DFT results

Formula; Case; Theory; Remark; Minimum bond distance r_min(Ru–Ru) [angstrom]; Longest Ru-Ru bond distance [angstrom]; Substrate–adsorbate bond distance d(Ru–O) [angstrom]
O-precovered Ru(0001) (0.25 ML, hcp sites, 2×2); "surface Ru atom (bonded to 9 Ru, and to O of the adsorbate; 1.2 Å below the adsorbate-free surface's top heavy atom; one of 2 alike) beside reacted MoO2Cl2 (split into ClMoO2 (on O and Ru) and Cl (on Ru)), coverage 0.99 per nm²"; r2SCAN+rVV10; other products may be lower; 2.56; 2.78; 2.13